When Y$_{3}$InAs$_{2}$Te$_{2}$ (P6$_{3}$/mmc, #194) is calculated with DFT-r2SCAN, the magnetic moment per atom is 0.0 Bohr magnetons per atom.
When Cs$_{3}$PS$_{4}$ (Pnma, #62) is calculated with DFT-HSE06, the calculated direct band gap is 4.02 eV and the bandgap calculated with spin–orbit coupling (SOC) is 3.99 eV.